crystal & symmetry & system & method & remark & result \\
\hline
Ne63Li & Fm-3m & - & rev-vdW-DF2 & the magnetic order is undecided & total magnetic moment per atom 0.02 μB per atom \\
MgHf2O5 & Cmcm & - & DFT-HSE06 & - & calculated VBM–CBM gap 6.45 eV \\
Hg2As3Br & C2/c & - & DFT-r2SCAN & - & calculated VBM–CBM gap 1.17 eV \\
BaTi(AsO4)2 & C2/m & - & r2SCAN+rVV10 & - & modulus of rigidity 42 GPa; elastic modulus 103 GPa \\
Ca2GeO4 & Pnma & - & DFT-r2SCAN & - & modulus of rigidity 48 GPa; elastic modulus 123 GPa \\
Sr2CaZr3O9 & P4/mmm & - & r2SCAN+rVV10, without spin-orbit coupling, over all directions & - & average electron effective mass 0.56 m_0 \\
ordered BaSrCaW0.125Mo0.875O6 & F-43m & - & DFT-r2SCAN & - & calculated density 5.39 g/cm³; energy above the convex hull of competing phases 37 meV per atom; cohesive energy 5.80 eV atom⁻¹ \\
ordered CdSe0.25S0.75 & Pmn21 & point defect Al_i & r2SCAN+rVV10 & - & relaxation volume of one Al interstitial 27.3 Å3; total magnetic moment of the cell with one extra Al atom relative to the pristine cell 0.00 μB \\
GaCrO3 & C2/c & - & r2SCAN+U & - & K0 192 GPa \\
Ga4SnSb2Te & I-42m & point defect O_i & r2SCAN+rVV10 & - & relaxation volume of one O interstitial 13.1 Å3; total magnetic moment of the cell with one extra O atom relative to the pristine cell 0.00 μB \\
Tl3VO4 (thallium(I) orthovanadate) & Imm2 & - & r2SCAN+rVV10 & - & V/N 18.9 Å³ per atom \\
Mo2Ga2C & P63/mmc & (10-10) surface & DFT-r2SCAN & - & workfunction 4.25 eV \\